NaLi₂Co₃O₆ [C2/m, no. 12] by PET-OMAD-S (machine-learned potential) → polycrystalline shear wave velocity 4.325 km/s, Θ_D (elastic) 701.5 K
RbK₃F₄ [Pm-3m, no. 221] by DFT (PBEsol) → polycrystalline shear wave velocity 2.400 km/s, Θ_D (elastic) 295.6 K
ScGaN2 [P3m1], +1% biaxial strain in the (0001) plane by DFT (PBEsol) → polycrystalline shear wave velocity 3.521 km/s, Θ_D (elastic) 502.0 K
Ta2NbB6 [R-3m] by DFT (PBEsol) → polycrystalline shear wave velocity 4.574 km/s, Θ_D (elastic) 722.1 K
Y₄SbP₃ [Pm-3m, no. 221] by PET-OMAD-S (machine-learned potential) → polycrystalline shear wave velocity 3.187 km/s, Θ_D (elastic) 366.8 K
Cu₃Al₂RhO₆ [C2/m, no. 12] by DFT (PBEsol) → polycrystalline shear wave velocity 3.431 km/s, Θ_D (elastic) 524.9 K
SrPd [Cmcm, no. 63] by DFT (PBEsol) → polycrystalline shear wave velocity 1.835 km/s, Θ_D (elastic) 205.3 K
ZnCd₃S₄ [P-43m, no. 215] by DFT (PBEsol) → polycrystalline shear wave velocity 2.086 km/s, Θ_D (elastic) 244.8 K
GaAlP₂ [P3m1, no. 156], +1% biaxial strain in the (0001) plane by DFT (PBEsol) → polycrystalline shear wave velocity 3.849 km/s, Θ_D (elastic) 464.2 K
MgZnO2 [P4/mmm] by PET-OMAD-S (machine-learned potential) → polycrystalline shear wave velocity 4.353 km/s, Θ_D (elastic) 679.0 K
Sc4NiPd3Sb4 [P-43m] by DFT (PBEsol) → polycrystalline shear wave velocity 2.789 km/s, Θ_D (elastic) 340.0 K
GaAlSb₂ [P-4m2, no. 115] by DFT (PBEsol) → polycrystalline shear wave velocity 2.482 km/s, Θ_D (elastic) 267.4 K
Mg₃ZnTe₄ [P-43m, no. 215] by DFT (PBEsol) → polycrystalline shear wave velocity 1.798 km/s, Θ_D (elastic) 189.6 K
ScAlN₂ [P-4m2, no. 115], -0.8% biaxial strain in the (001) plane by DFT (PBEsol) → polycrystalline shear wave velocity 4.075 km/s, Θ_D (elastic) 592.9 K
Si₂CSn [Fmm2, no. 42], +2% uniaxial strain along [001] by DFT (PBEsol) → polycrystalline shear wave velocity 3.555 km/s, Θ_D (elastic) 443.3 K
SrCaO₂ [P4/mmm, no. 123] by PET-OMAD-S (machine-learned potential) → polycrystalline shear wave velocity 3.854 km/s, Θ_D (elastic) 512.0 K
Al₂SbP [P-4m2, no. 115] by DFT (PBE) → polycrystalline shear wave velocity 3.260 km/s, Θ_D (elastic) 368.0 K
BeZnS₂ [P3m1, no. 156], -1.5% biaxial strain in the (0001) plane by DFT (PBEsol) → polycrystalline shear wave velocity 3.599 km/s, Θ_D (elastic) 471.6 K
rhombohedral Al₄C₃, -1% biaxial strain in the (0001) plane by DFT (PBEsol) → polycrystalline shear wave velocity 6.214 km/s, Θ_D (elastic) 913.6 K
Rb2IBr [P4/mmm] by DFT (PBE) → polycrystalline shear wave velocity 1.292 km/s, Θ_D (elastic) 117.7 K
GeSi₃ [P3m1, no. 156], -1% uniaxial strain along [0001] by DFT (PBEsol) → polycrystalline shear wave velocity 4.306 km/s, Θ_D (elastic) 519.3 K
InAl2Sb2As [I-4m2] by DFT (PBEsol) → polycrystalline shear wave velocity 2.412 km/s, Θ_D (elastic) 261.7 K
Ba2TeS [P4/mmm] by PET-OMAD-S (machine-learned potential) → polycrystalline shear wave velocity 2.021 km/s, Θ_D (elastic) 200.5 K
ZnHgS₂ [P-4m2, no. 115] by PET-OMAD-S (machine-learned potential) → polycrystalline shear wave velocity 1.942 km/s, Θ_D (elastic) 231.6 K